First-principles data

With r2SCAN meta-GGA, we obtain for Si substituting for Ga in Co2Ga2Sn (P-3m1) (25% Si) a density of states N(E) averaged over approximately EF ± 0.4 eV of 0.568 states/eV per atom.
Calculations on orthorhombic TaIr intermetallic (Pmma, orthorhombic) with OFR2 yield a density of states N(E) averaged over approximately EF ± 0.4 eV of 0.760 states/eV per atom.
Calculations on rhombohedral strontium nickel germanide (Sr2NiGe) (R3m, rhombohedral) with r2SCAN meta-GGA yield a density of states N(E) averaged over approximately EF ± 0.4 eV of 0.820 states/eV per atom.
With AM05, we obtain for hexagonal calcium carbide (CaC6) (P63/mmc, hexagonal) a density of states N(E) averaged over approximately EF ± 0.4 eV of 0.195 states/eV per atom.
With vdW-DF3-opt2, we obtain for monoclinic La4CSe3 (P2/c, monoclinic) a density of states N(E) averaged over approximately EF ± 0.4 eV of 0.422 states/eV per atom.
With DFT (PBEsol), we obtain for substitutional Ti on the Mo site (Ti_Mo) in rhombohedral molybdenum bismuth selenide (Mo6BiSe8) (R-3, rhombohedral) (1 of 12 replaced) a density of states N(E) averaged over approximately EF ± 0.4 eV of 0.451 states/eV per atom.
Calculations on hexagonal nickel tin antimonide (Ni2SnSb) (P-6m2, hexagonal) with mBEEF yield a density of states N(E) averaged over approximately EF ± 0.4 eV of 0.471 states/eV per atom.
With TM, we obtain for trigonal calcium platinum phosphide (CaPtP) (P-3m1, trigonal) (remark: doubtful) a density of states N(E) averaged over approximately EF ± 0.4 eV of 0.512 states/eV per atom.